Computed values

formula	case	theory	remark	result
Hf0.5Zr0.5O2 with the monoclinic P21/c structure and dual cation substitution by Al (12.5%) and Ta (12.5%)	stress-free, one quasi-random Hf12Zr12Al4Ta4O64 cell	r2SCAN+rVV10	-	unit-cell angle β 98.4 deg; volume per cation 33.58 Å³
oxo-transfer reaction Co(CO)3 + N2O → CoO(CO)3 + N2 in the gas phase	-	r2SCAN-D4//ωB97X-D3(BJ)	the same calculation in ωB97M-V missed its lab check on activation energies; spin-contaminated	transition-state enthalpy at 298 K (relative to the separated reactants, doublet path, step 2 of 2) 66.1 kJ/mol
gaseous Mo(O)HCl⁻	anion of: chlorohydridooxomolybdenum	ωB97M-V//ωB97X-D3(BJ)	-	2S+1 (ground state) 2
4H-SiC(0001), with one H on each top Si atom	reaction Si-H* + MoOCl4 → Si-(MoOCl4·H)*, 0.98 nm² cell	r2SCAN+rVV10	not checked against measurements; on the hexagonally stacked one of this polytype's two terraces	final-state energy with products adsorbed, relative to reactants at infinite separation -0.38 eV
amorphous InGaZnO4	O atom (bonded to 1 In, 1 Ga and 1 Zn; 2.97 Å from the defect) at interstitial H (charge -1; as a hydroxyl; nearest metals Zn at 2.5 Å, Zn at 2.5 Å, Ga at 2.7 Å, In at 2.9 Å and Ga at 3.0 Å)	r2SCAN	not checked against measurements; a learned potential made the glass; it may ionize in a larger cell; metals trap two of the electrons, and in HSE06 such forms are almost never as stable as charge +1; without the cell's charged background, about 0.2 eV higher per unit of positive charge; with the core hole its sign may differ	ΔEB(O 1s, initial state) with respect to the pristine-film O average -0.67 eV; defect-induced initial-state shift in the O 1s binding energy of the same atom -0.24 eV
Br atom transfer from adsorbed SiBr2 to the Si-terminated C54-TiSi2(111) surface, leaving SiBr*	-	RPBE//rev-vdW-DF2	not checked against measurements	ΔrE for separately adsorbed species 0.07 eV
free pair of neutral titanium and niobium atoms	lowest electronic state found, classical scattering by the repulsive part of the potential, by centre-of-mass energy	scalar-relativistic r2SCAN	not checked against measurements	cross section for momentum transfer at an energy of 100 eV 3.73 Å²; cross section for momentum transfer at an energy of 300 eV 2.39 Å²; cross section for momentum transfer at an energy of 1000 eV 1.32 Å²; cross section for momentum transfer at an energy of 3000 eV 0.656 Å²
bixbyite indium(III) oxide	point defect v_{In}, charge -2, spin 1/2, on the In site with 6 O at a mean 2.19 Å, about C1 symmetry, nucleus: In with 6 O at 2.15 to 2.20 Å, 2.2 Å from the atom with the most spin	PBEsol on HSE06 geometries	this charge is never the stable one; the isotropic part lacks core polarization	¹¹⁵In isotropic hyperfine constant -146 MHz; axial component of the ¹¹⁵In hyperfine tensor, (A∥ − a_iso)/2 -0.81 MHz